DFT results

Crystal, Space group, System, Method, Remark, a_iso(¹¹B) [MHz], A_dip(¹¹B) (A∥ = A_iso + 2A_dip) [MHz]
h-BN, P6₃/mmc, "vacancy on the B sublattice paired with a C dopant on a N site, at the measured lattice, charge -1, spin 1/2, about C1 symmetry, nucleus: B with 2 N at 1.44 to 1.55 Å and 1 C at 1.69 Å, 1.69 Å from the atom with the most spin", r2SCAN on HSE06 geometries, "a lower, rearranged state exists; in a test radical the isotropic part was over 25% off the all-electron value", -25.9, 2.23